Computed values

- NaCd2AlSe4 (I-4), under 2 GPa pressure: DFT (LDA) calculated band gap 1.4 eV
- KHBr2 (I4/mcm): SevenNet-0 (machine-learned potential) elastic constant C44 1.66 GPa, Poisson's ratio (Hill average) 0.295, longitudinal speed of sound in a polycrystal 2.175 km/s, transverse speed of sound in a polycrystal 1.173 km/s, elastic Debye temperature 125.0 K